GGA-PBEsol predicts that ZrRuCo4 (space group F-43m) has a DOS within ~0.4 eV of E_F of 1.299 states/eV per atom, an electron spin polarization in an energy window around E_F of -46.09 % and a largest atomic spin magnetic moment of 1.440 μ_B.